DFT results

Task: estimate the r²SCAN+D4 result for a (110)-oriented surface of fluorite PaO2 (9.5 Å slab).
Answer: density of states within about 0.2 eV of the Fermi level 1.135 states/eV per atom

Task: estimate the PBEsol result for a (100)-oriented surface of orthorhombic Hf3 Mn1 Zr2 [Cmmm] (7.3 Å slab).
Answer: density of states within about 0.2 eV of the Fermi level 1.490 states/eV per atom

Task: estimate the BLYP result for a (110)-oriented surface of tetragonal Al3 Cu1 Ru1 [I4mm] (8.8 Å slab) (remark: doubtful).
Answer: density of states within about 0.2 eV of the Fermi level 0.394 states/eV per atom

Task: estimate the HSE06 result for a (11-20)-oriented surface of rhombohedral Ag2 Ca4 Ga1 Zn1 [R-3m] (7.7 Å slab) (remark: doubtful).
Answer: density of states within about 0.2 eV of the Fermi level 0.614 states/eV per atom

Q: What does HISS give for a (10-10)-oriented surface of hexagonal Ba1 Ru1 Y3 [P6_3/mmc] (20.2 Å slab)?
A: The density of states within about 0.2 eV of the Fermi level is 0.922 states/eV per atom.

Q: What does LDA give for a (110) surface slab of Cu1 In1 Rh1 Zr1 (roughly 9 Å in thickness, outermost Cu sites occupied by Ag)?
A: The density of states within about 0.2 eV of the Fermi level is 0.732 states/eV per atom.

Task: estimate the r²SCAN result for the (110) surface of YScZnIn [F-43m] (7.5 Å film).
Answer: density of states within about 0.2 eV of the Fermi level 0.942 states/eV per atom

Task: estimate the HSE03 result for orthorhombic La1 Pd2 Rh1 Sn3 Y2 [Amm2].
Answer: density of states within about 0.2 eV of the Fermi level 0.399 states/eV per atom

Q: What does HSE06 give for La2Ni2Ga [C2/c]?
A: The density of states within about 0.2 eV of the Fermi level is 0.531 states/eV per atom.

Task: estimate the r²SCAN+SOC result for a (10-10)-oriented surface of hexagonal Ag3 Au2 La3 [P-62m] (19.3 Å slab) (remark: doubtful).
Answer: density of states within about 0.2 eV of the Fermi level 0.733 states/eV per atom

Q: What does r²SCAN+SOC give for a (110)-oriented surface of tetragonal Mo4 Rh1 V5 [P4/mmm] (8.6 Å slab)?
A: The density of states within about 0.2 eV of the Fermi level is 0.922 states/eV per atom.

Task: estimate the HISS result for a (10-11)-oriented surface of hexagonal Ca1 Mg3 [P6_3/mmc] (15.7 Å slab).
Answer: density of states within about 0.2 eV of the Fermi level 0.510 states/eV per atom

Q: What does r²SCAN give for monoclinic In2 Se1 [C2/m]?
A: The density of states within about 0.2 eV of the Fermi level is 0.148 states/eV per atom.

Task: estimate the PBEsol result for tetragonal C4 Mo1 Ti4 [I4/m].
Answer: density of states within about 0.2 eV of the Fermi level 0.454 states/eV per atom, shear modulus (Hill average) 156.6 GPa, Young's modulus (Hill average) 384.8 GPa, elastic constant C11 497.0 GPa, elastic constant C12 98.31 GPa and elastic constant C13 121.3 GPa

Q: What does AM05 give for a (11-20)-oriented surface of trigonal Au1 Ga3 Sc2 [P3m1] (10.8 Å slab)?
A: The density of states within about 0.2 eV of the Fermi level is 0.581 states/eV per atom.

Q: What does r²SCAN give for LaUAs2 [P4/mmm]?
A: The density of states within about 0.2 eV of the Fermi level is 1.045 states/eV per atom, the mean Fermi velocity is 1.629 10⁵ m/s, the spin polarisation near the Fermi level is 79.85 % and the largest spin moment on one atom is 2.458 μB.

Q: What does PBEsol give for a (11-20)-oriented surface of rhombohedral Ga1 Hf2 N1 [R3m] (4.8 Å slab)?
A: The density of states within about 0.2 eV of the Fermi level is 0.585 states/eV per atom.

Task: estimate the PBEsol result for a (110)-oriented surface of orthorhombic Al2 Fe1 Mn1 [Cmcm] (4.1 Å slab).
Answer: density of states within about 0.2 eV of the Fermi level 0.684 states/eV per atom, spin polarisation near the Fermi level -29.25 % and largest spin moment on one atom 2.854 μB

Q: What does PBEsol give for hexagonal As1 Mn1 Rh1 [P6_3mc]?
A: The density of states within about 0.2 eV of the Fermi level is 0.467 states/eV per atom, the spin polarisation near the Fermi level is 1.30 %, the shear modulus (Hill average) is 34.68 GPa, the Young's modulus (Hill average) is 96.78 GPa, the elastic constant C11 is 230.8 GPa and the elastic constant C12 is 181.3 GPa.

Q: What does r²SCAN give for the (101) surface of CoCuSn4 [P4/mmm] (14.4 Å film)?
A: The density of states within about 0.2 eV of the Fermi level is 0.446 states/eV per atom.

Q: What does LDA give for the (100) surface of SrPdCuGe2 [I-4m2] (4.3 Å film)?
A: The density of states within about 0.2 eV of the Fermi level is 0.500 states/eV per atom.

Task: estimate the rVV10 result for ZrRuRhGa [F-43m].
Answer: density of states within about 0.2 eV of the Fermi level 0.101 states/eV per atom

Q: What does r²SCAN give for a (110)-oriented surface of tetragonal Al2 Cu1 Pt1 Ru2 [P4/mmm] (8.5 Å slab)?
A: The density of states within about 0.2 eV of the Fermi level is 0.883 states/eV per atom.

Task: estimate the HSE12s result for the (11-20) surface of CoPd [P-6m2] (5.3 Å film) (remark: doubtful: the cells may be in different spin or electronic states, so their differences needn't come from the stated change).
Answer: density of states within about 0.2 eV of the Fermi level 0.163 states/eV per atom and spin polarisation near the Fermi level -12.72 %